1. Ti2BaO5 in No. 12: PBEsol-1/2 difference between the minimum direct gap and the fundamental gap in PBEsol-1/2 0.50 eV